With HSE06 on r2SCAN geometries, we obtain for Pd on an interstitial site at the Frank sessile partial dislocation of interstitial type in Si (Fd-3m, cubic) (Burgers vector 1/3⟨111⟩, line along ⟨110⟩, fault plane (111), core structure: 5/7 ring, with every atom fourfold, one defect per 15.4 Å of line) (remark: the same calculation in r2SCAN missed its lab check) a binding energy to the dislocation (positive if they attract, charge 0) of 1.02 eV.

Calculations on H_i at the C-terminated core of the 90° Shockley partial in C1 Si1 (F-43m, cubic) (Burgers vector 1/6⟨112⟩, line along ⟨110⟩, glide plane (111), core structure: glide set, with the double-period reconstruction, one defect per 12.3 Å of line) with DFT (r2SCAN) (remark: this method missed its lab check in Si) yield a binding energy to the dislocation (positive if they attract, Fermi level 0.52 eV above the valence band) of 1.28 eV and a binding energy to the dislocation (positive if they attract, Fermi level 1.72 eV above the valence band) of 1.66 eV.